Computed values

* (2×1)-reconstructed Si0.5Ge0.5(100) surface with one H bonded to each dimer atom and 0.8 HCl per nm² added afterward, recoil ejection of GeH2 from the surface, kick along the outward normal to the group GeH2 as a whole, which has 1 Ge-Si and 1 Ge-Ge bonds to the surface and whose Ge lies 1.76 Å below the highest atom, 1.22 nm² cell at 0 K: r²SCAN molecular dynamics (remark: not checked against measurements) estimated residual outward kinetic energy of GeH2 after escape, for a recoil energy of 5.417 eV 0.03 eV, estimated residual outward kinetic energy of GeH2 after escape, for a recoil energy of 5.715 eV 0.31 eV, estimated residual outward kinetic energy of GeH2 after escape, for a recoil energy of 6.391 eV 1.07 eV